Formula  Space group  Case  Method  Remark  Result
dissociation of adsorbed SiH₃Cl into adsorbed SiH₂Cl and adsorbed H on Ni-terminated δ-Ni₂Si(100), axes ordered b < a < c, at a PF₃ precoverage of 2.9 nm⁻²  -  slab cell with a surface area of 1.05 nm²  r2SCAN+rVV10//rev-vdW-DF2  not checked against measurements; an adsorbed state may be short-lived; it may split as it lands; the layer rearranges into a higher form than its reference, and a lower one may exist  surface reaction energy ΔE, each adsorbate in its own cell -0.49 eV
the gas-phase ligand exchange RuF5 + SiH3N(CH3)2 → Ru(N(CH3)2)F4 + SiH3F  -  -  r2SCAN-D4 on a saddle from the learned potential OrbMol-v2  not checked against measurements; DFT didn't confirm this saddle  E_elec(TS) − E_elec(separated reactants) on the doublet surface -75.8 kJ/mol
4H-silicon carbide  -  V_C-V_Si complex, most stable geometry for each charge state  HSE06  not checked against measurements  ΔV_rel (q = -1, E_F = E_V) -0.5 Å³; ΔV_rel (q = -1, E_F = E_C) -0.9 Å³; biaxial strain coefficient of the formation energy ((001) plane, tensile strain positive) in charge state -1, Fermi energy at the valence-band maximum 93 meV/%; strain derivative of the defect formation energy for uniaxial stress along [100] (tensile strain positive), charge state -1, E_F at the VBM, minimum over defect orientations -9 meV/%; max ∂E_form/∂ε for [100] uniaxial stress, tension positive, maximum taken over orientations, charge state q = -1, ε_F = VBM 60 meV/%
adsorbed 5-atom Rh cluster on hydroxylated monoclinic-phase HfO₂(1̄11) carrying 2.3 terminal and 2.3 bridging OH per nm²  -  lowest-lying isomer found, unreacted with the support  r2SCAN+rVV10  this method missed its lab check; may include a change of the surface itself  −E_form per atom of the adsorbed cluster, relative to isolated adatoms (positive = stable) 0.76 eV
hydroxylated anatase TiO₂(001) at a terminal OH coverage of 4.7 nm⁻²  -  surface Ti atom (bonded to 5 O, and to N of the adsorbate; 1.4 Å below the adsorbate-free surface's top heavy atom) beside intact adsorbed HfCp(NMe2)3, surface coverage 0.78 nm⁻²  r2SCAN ΔSCF on r2SCAN+rVV10 geometries  its lab check passed, but had no case like this; the real surface's full reconstruction is left out; its calibration, in a metal, may not carry over; at best metastable, as a reacted form is lower; less sure, as electrons probably drifted into a level that the hole pulls down; less sure for a transition metal in a compound  Ti 2p3/2 core-level binding energy (CLBE, from the surface's pre-adsorption vacuum level, aligned to one measured peak) 463.16 eV
amorphous In-Zn-O with In:Zn = 5:1  -  O atom (bonded to 2 In and 2 Zn; 3.13 Å from the defect) at interstitial H (charge -1; as H on metal; nearest metals Zn at 1.7 Å, In at 1.9 Å, In at 2.3 Å, In at 3.1 Å and In at 3.4 Å)  r2SCAN  not checked against measurements; a learned potential made the glass; usually not the lowest form at this charge; without the cell's charged background, about 0.2 eV higher per unit of positive charge; with the core hole its sign may differ  initial-state O 1s binding energy relative to the average for oxygen in the defect-free film -0.31 eV; O 1s BE shift (initial state only, same atom, defective minus pristine) -0.04 eV
β-gallium(III) oxide  C2/m, No. 12  N_O-Gaᵢ complex, charge +1, spin 1/2, on the O site with 3 Ga at a mean 1.87 Å, about Cs symmetry, nucleus: Ga with 4 O at 1.85 to 2.14 Å and 1 Ga at 2.52 Å, part of the defect, 2.52 Å from the atom with the most spin  PBEsol on HSE06 geometries  this charge is never the stable one; the isotropic part lacks core polarization  A_iso(⁶⁹Ga) 1036 MHz; b(⁶⁹Ga) (axial hf term, A∥ = a + 2b) 36.3 MHz
bixbyite indium(III) oxide  -  Ga_In-Zn_In complex, charge -1, on the In site with 6 O at 2.18 Å and the In site with 6 O at 2.13 to 2.23 Å, atom: Ga with 6 O at 1.99 to 2.10 Å, part of the defect  r2SCAN ΔSCF  such values missed their lab check, which had only other elements  Ga 2p XPS chemical shift vs. Ga on the In site (q = 0) -0.49 eV; Ga 2p initial-state CLS vs. Ga_In (q = 0) -0.48 eV; final-state component of the Ga 2p CLS (vs. Ga_In with q = 0) -0.01 eV
bare TiN(100)  -  surface Ti atom (bonded to 5 N, and to O of the adsorbate; level with the adsorbate-free surface's top heavy atom) beside intact adsorbed WOCl4, coverage 0.86 per nm²  RPBE ΔSCF on r2SCAN+rVV10 geometries  its lab check passed, but had no case like this; its calibration, in a metal, may not carry over  binding energy of the Ti 2p3/2 photoemission line (zero at the Fermi level, calibrated using one measured line) 454.98 eV
HfSiO₄ (hafnium silicate)  I4₁/amd, No. 141  F_O-La_Hf complex, charge state 0, Cs symmetry  HSE06 at r2SCAN's lattice  -  fluorine–silicon bond distance in the defect center 1.638 angstrom
galena (lead(II) sulfide)  -  Na_Pb  HSE06 + a hydrogenic model with r2SCAN's band mass  spin-orbit coupling matters here, and is left out; this method missed its lab check  (-1/0) level relative to the valence band maximum 0.00 eV; (-1/0) level's depth below the conduction band minimum 0.80 eV
amorphous mixed oxide of indium, gallium and zinc in the atomic proportions 3:1:2  -  O atom (bonded to 3 In and 1 Zn; to 2 In and 1 Zn without the defect; 2.72 Å from the defect) at an O vacancy holding two H (charge +2; as one H on metal and a hydroxyl; the missing O was bonded to 4 In; nearest metals In at 2.1 Å, In at 2.3 Å, In at 2.3 Å, In at 2.6 Å and Ga at 3.5 Å)  LAK on r2SCAN geometries  such values missed their lab check; a learned potential made the glass  ¹⁷O quadrupolar coupling constant C_Q -2.01 MHz
β-Ga₂O₃ (C2/m) with substitutional I_O at a concentration of 3.2×10²¹ cm⁻³ (5.56% of O sites)  -  dopants neutral and periodically arranged, site beside 3 Ga, 1 of which tetrahedral, cell fixed at undoped r2SCAN, no SOC  HSE06 on r2SCAN geometries  not checked against measurements; the valence band edge is ill-defined  calculated mean energy of the third-lowest impurity band in the gap (above the valence band edge) 1.31 eV; calculated bottom of the third-lowest impurity band in the gap (above the valence band edge) 1.13 eV; calculated top of the third-lowest impurity band in the gap (above the valence band edge) 1.49 eV; filling of the third-lowest impurity band in the gap 100 %; share on I of the third-lowest impurity band in the gap 48 %; share on I's neighbors of the third-lowest impurity band in the gap 3 %
bare Si0.5Ge0.5(100), with buckled dimers (p(2×2))  -  recoil ejection of Ge from the surface, kick along the outward normal to the Ge atom, which has 3 Ge-Si bonds to the surface and lies 0.05 Å below the highest atom, 1.22 nm² cell at 0 K, one trajectory after a recoil of 8.459 eV  r2SCAN molecular dynamics  -  force pulling the Ge atom back toward the surface at 10.69 fs 2.44 eV/Å; force pulling the Ge atom back toward the surface at 23.09 fs 3.39 eV/Å; force pulling the Ge atom back toward the surface at 37.33 fs 3.17 eV/Å; force pulling the Ge atom back toward the surface at 51.22 fs 2.12 eV/Å; force pulling the Ge atom back toward the surface at 70.45 fs 1.36 eV/Å; force pulling the Ge atom back toward the surface at 92.23 fs 1.06 eV/Å
the reaction CH2CCHC(CH2)O* → CH2C(O)CHCCH* + H* on Al-terminated NiAl(100)  -  -  RPBE//rev-vdW-DF2  not checked against measurements  surface reaction energy ΔE, each adsorbate in its own cell -0.24 eV
gaseous BOF2  -  name: difluorooxoboron  G0W0@ωB97X-D3(BJ)//ωB97X-D3(BJ)  not checked against measurements  ionisation energy of occupied level 7, counted from the highest, degenerate levels grouped 16.9 eV; ionisation energy of occupied level 8, counted from the highest, degenerate levels grouped 18.4 eV; ionisation energy of occupied level 9, counted from the highest, degenerate levels grouped 18.8 eV; ionisation energy of occupied level 10, counted from the highest, degenerate levels grouped 19.6 eV; ionisation energy of occupied level 11, counted from the highest, degenerate levels grouped 20.0 eV; ionisation energy of occupied level 12, counted from the highest, degenerate levels grouped 20.8 eV